fcc Rh Σ5 (001) twist grain boundary containing P, most stable site, one solute atom per 0.72 nm² / r2SCAN / nearest Rh neighbour distance from the P solute: 2.18 Å / q_Bader of the P solute: 0.19 e / phosphorus solute atomic volume from Voronoi analysis: 10.3 Å³
P-decorated coherent Rh(111)/Ru(0001) interface, most stable site, one solute atom per 0.75 nm², matched at 1:1 surface cells, rotated by 0°, Ru strained by -0.6% and -0.6% / r2SCAN (remark: an idealized interface, with no sites tried inside the Ru) / nearest Rh neighbour distance from the P solute: 2.45 Å / q_Bader of the P solute: -0.09 e / phosphorus solute atomic volume from Voronoi analysis: 13.5 Å³